Computed values

TiNbO4 (I-4m2), (100) surface, 7.9 Å film | WC (remark: doubtful) | average DOS within approximately ±0.2 eV of the Fermi level 0.293 states/eV per atom
BaSb2 (C2/m) | DFT (PBE) | cell parameter a 9.279 Å | unit-cell parameter b 4.967 Å | lattice constant c 4.882 Å | calculated density 5.630 g cm⁻³ | nearest-neighbor distance averaged over all atoms 3.227 Å | ∠(a, c) of the conventional cell 93.37 °